First-principles data

* C6H12N2O4Pd in No. 2: r2SCAN+rVV10 energy above hull 128 meV/atom, cohesive energy 4.47 eV/atom, density 2.27 g/cm³
* AuY3Zn8 in No. 160: r2SCAN states at the Fermi level 0.43 per eV per atom